DFT results

Mg4W2O9 (space group C2/c)
functional: harmonic phonons in HSE06 (with PBEsol+U's Born charges)
root-mean-square displacement of Mg along one axis at 298 K by HSE06: 0.075 Å
mean frequency of Mg's vibrations by HSE06: 316 cm⁻¹